Task: estimate the r2SCAN result for Zn₆AuPd (C2/m, no. 12).
Answer: elastic stiffness C46 16.0 GPa

Task: estimate the r²SCAN+rVV10 result for Sn₂PaRb₃S₆ (C2/m, no. 12).
Answer: elastic stiffness C46 12.3 GPa

Q: What does r²SCAN+rVV10 give for C₂₀H₁₄CuN₁₀O₁₄S₄ (P1̄, no. 2)?
A: The elastic stiffness C44 is 5.7 GPa, the elastic stiffness C55 is 15.1 GPa, the elastic stiffness C66 is 7.1 GPa, the elastic stiffness C14 is -0.9 GPa, the elastic stiffness C15 is 0.2 GPa and the elastic stiffness C16 is -2.0 GPa.

Q: What does r2SCAN give for BaZn(SO4)2 (P-3)?
A: The elastic stiffness C11 is 88.9 GPa, the elastic stiffness C12 is 14.0 GPa, the elastic stiffness C13 is 31.8 GPa, the elastic stiffness C33 is 83.5 GPa, the elastic stiffness C44 is 31.8 GPa and the elastic stiffness C14 is -1.2 GPa.

Task: estimate the r2SCAN result for Ba₃Ge₆O₁₂N₂ (P3̄, no. 147).
Answer: elastic stiffness C15 -13.6 GPa

Task: estimate the r2SCAN result for Sn₂Ni₉Nb (P4/mmm, no. 123).
Answer: elastic stiffness C11 291 GPa, elastic stiffness C12 151 GPa, elastic stiffness C13 155 GPa, elastic stiffness C33 282 GPa, elastic stiffness C44 110 GPa and elastic stiffness C66 110 GPa

Q: What does r2SCAN give for AuCuPd₄ (P4/mmm, no. 123)?
A: The elastic stiffness C11 is 261 GPa, the elastic stiffness C12 is 113 GPa, the elastic stiffness C13 is 160 GPa, the elastic stiffness C33 is 199 GPa, the elastic stiffness C44 is 74.3 GPa and the elastic stiffness C66 is 22.6 GPa.

Task: estimate the r²SCAN+rVV10 result for VRhSe₄ (Cm, no. 8).
Answer: elastic stiffness C46 -17.0 GPa

Task: estimate the r2SCAN result for Sn₂Mg₆Sr (P4/mmm, no. 123).
Answer: elastic stiffness C11 80.7 GPa, elastic stiffness C12 13.1 GPa, elastic stiffness C13 26.6 GPa, elastic stiffness C33 72.3 GPa, elastic stiffness C44 23.6 GPa and elastic stiffness C66 24.2 GPa

Q: What does r2SCAN give for Mo₂CrS₄ (C2/c, no. 15)?
A: The elastic stiffness C44 is 37.5 GPa, the elastic stiffness C55 is 69.3 GPa, the elastic stiffness C66 is 67.8 GPa, the elastic stiffness C15 is 1.3 GPa, the elastic stiffness C25 is 9.9 GPa and the elastic stiffness C35 is 3.7 GPa.

Task: estimate the r²SCAN+rVV10 result for P₂Se (Cm, no. 8).
Answer: elastic stiffness C44 14.2 GPa, elastic stiffness C55 3.6 GPa, elastic stiffness C66 9.3 GPa, elastic stiffness C15 -0.1 GPa, elastic stiffness C25 -0.8 GPa and elastic stiffness C35 -0.8 GPa

Task: estimate the r²SCAN+rVV10 result for C₁₃H₁₀Cl₂O₃S (P1̄, no. 2).
Answer: elastic stiffness C24 -0.4 GPa, elastic stiffness C25 0.0 GPa, elastic stiffness C26 -3.2 GPa, elastic stiffness C34 -0.6 GPa, elastic stiffness C35 2.0 GPa and elastic stiffness C36 -1.8 GPa

Task: estimate the r²SCAN+U result for LiFe(AsO4)(OH) (P-1).
Answer: elastic stiffness C44 62.6 GPa, elastic stiffness C55 50.5 GPa, elastic stiffness C66 40.2 GPa, elastic stiffness C14 0.5 GPa, elastic stiffness C15 4.5 GPa and elastic stiffness C16 -13.0 GPa

Q: What does r²SCAN+rVV10 give for AgC3O2N4H3 (P-1)?
A: The elastic stiffness C45 is -2.4 GPa, the elastic stiffness C46 is -7.7 GPa and the elastic stiffness C56 is 3.4 GPa.

Q: What does r2SCAN give for Ta4Fe7Ge6 (Im-3m)?
A: The elastic stiffness C11 is 274 GPa, the elastic stiffness C12 is 117 GPa and the elastic stiffness C44 is 101 GPa.

Q: What does r2SCAN give for PdY₂Si (Amm2, no. 38)?
A: The elastic stiffness C44 is 28.9 GPa, the elastic stiffness C55 is 58.6 GPa and the elastic stiffness C66 is 56.0 GPa.